Computed values

GGA-PBEsol predicts that Ta2GaC MAX phase (P63/mmc) (+1.2% biaxial strain in the (0001) plane) has a lowest Γ-point phonon frequency excluding acoustic modes (imaginary reported as negative) of 63.55 1/cm.

MACE-MPA-0+D3(BJ) (machine-learned potential) gives ordered AlSBr0.5I0.5 (Pmm2) an E_form of -1.17 eV atom⁻¹.